First-principles data

r2SCANh predicts that Mg₂Li₄GeSe₂ (#119) has a formation enthalpy of -1.00 eV atom⁻¹.

r2SCAN+rVV10 gives Zn4In3Ga3As6Te4 (P1) a Young's modulus of 80 GPa.